First-principles data

According to r²SCAN + T-matrix and Boltzmann transport, H on C's site in 3C-SiC (space group F-43m) (neutral, 1 unpaired electron, H relaxed off the site, 1e20 defects/cm³) (remark: this method missed its lab check; leaves out scattering by the defect's spin or reorientation) has a mode-averaged phonon scattering rate at 2 THz due solely to defect-induced mass disorder of 0.0096 ns⁻¹, a mode-averaged phonon scattering rate at 3 THz due solely to defect-induced mass disorder of 0.049 ns⁻¹, a mode-averaged phonon scattering rate at 4 THz due solely to defect-induced mass disorder of 0.15 ns⁻¹, a mode-averaged phonon scattering rate at 6 THz due solely to defect-induced mass disorder of 0.77 ns⁻¹, a mode-averaged phonon scattering rate at 8 THz due solely to defect-induced mass disorder of 2.8 ns⁻¹ and a mode-averaged phonon scattering rate at 12 THz due solely to defect-induced mass disorder of 6.0 ns⁻¹.
According to PBEsol (partly with r²SCAN force constants) + T-matrix and Boltzmann transport, As_In in ZnInGaO4 (indium gallium zinc oxide) (space group R3m) (ordered structure, neutral charge state, defect concentration 1×10²⁰ cm⁻³) (remark: the same calculation in r2SCAN missed its lab check; the real, disordered material conducts heat much less well) has a mode-averaged phonon scattering rate at 0.5 THz due solely to defect-induced mass disorder of 0.0020 ns⁻¹, a mode-averaged phonon scattering rate at 1 THz due solely to defect-induced mass disorder of 0.031 ns⁻¹, a mode-averaged phonon scattering rate at 1.5 THz due solely to defect-induced mass disorder of 0.17 ns⁻¹, a mode-averaged phonon scattering rate at 2 THz due solely to defect-induced mass disorder of 0.44 ns⁻¹, a mode-averaged phonon scattering rate at 3 THz due solely to defect-induced mass disorder of 8.7 ns⁻¹ and a mode-averaged phonon scattering rate at 4 THz due solely to defect-induced mass disorder of 11 ns⁻¹.
At the PBEsol (partly with r²SCAN force constants) + T-matrix and Boltzmann transport level, Pb_Ge in Ge (germanium) (neutral, defect concentration 1 × 10²⁰ cm⁻³) (remark: the same calculation in r2SCAN missed its lab check; the host's gap nearly or wholly closes in this functional) shows a mode-averaged phonon scattering rate at 0.5 THz due solely to defect-induced mass disorder of 0.053 ns⁻¹, a mode-averaged phonon scattering rate at 1 THz due solely to defect-induced mass disorder of 1.5 ns⁻¹, a mode-averaged phonon scattering rate at 1.5 THz due solely to defect-induced mass disorder of 45 ns⁻¹, a mode-averaged phonon scattering rate at 2 THz due solely to defect-induced mass disorder of 43 ns⁻¹, a mode-averaged phonon scattering rate at 3 THz due solely to defect-induced mass disorder of 22 ns⁻¹ and a mode-averaged phonon scattering rate at 4 THz due solely to defect-induced mass disorder of 17 ns⁻¹.
According to r²SCAN + T-matrix and Boltzmann transport, Ge on Zn's site in wurtzite ZnO (space group P63mc) (charge +2, no free-carrier scattering, 1e20 defects/cm³) (remark: this method missed its lab check on dopants that give free carriers) has a mode-averaged phonon scattering rate at 1.5 THz due solely to defect-induced mass disorder of 0.013 ns⁻¹, a mode-averaged phonon scattering rate at 2 THz due solely to defect-induced mass disorder of 0.050 ns⁻¹, a mode-averaged phonon scattering rate at 3 THz due solely to defect-induced mass disorder of 0.72 ns⁻¹ and a mode-averaged phonon scattering rate at 4 THz due solely to defect-induced mass disorder of 0.88 ns⁻¹.